Formula	Case	Functional	Remark	Result
aqueous cleavage of the Ga-N bond of Ga(OH)2(H2O)-NHGa(OH)2(H2O) (a cluster model of GaN) by NH2OH (by its O)	explicit solvation by 3 further H2O, 1 mol dm⁻³ etchant, mechanism in which the metal first coordinates the new ligand	r2SCAN-D4/SMD//B3LYP-D4	this method missed its lab check; includes the metal's uptake of water; the metal may hold too few waters; forms with a further bridge, which can be much lower, were left out	Gibbs free energy change at 25 °C from the separated reactants to transition state 1 (Ga-O bond-forming step) 6.8 kJ/mol
the aqueous cleavage of the Hf-O bond of Hf(OH)3-OSi(OH)3 (a cluster model of a silicate of Hf) by HCl	3 further explicit waters, etchant at 1 mol/L, its parts already together, a path on which the metal first binds the new group	LC-ωPBE-D3(BJ)/SMD//B3LYP-D4	this method missed its lab check; includes the metal's uptake of water; the metal may hold too few waters; forms with a further bridge, which can be much lower, were left out	Gibbs free energy change at 25 °C from the separated reactants to transition state 1 (Hf-Cl bond-forming step) -44.5 kJ/mol; free energy of the third transition state (Hf-O bond breaking) with respect to the isolated reactants at 25 °C -14.7 kJ/mol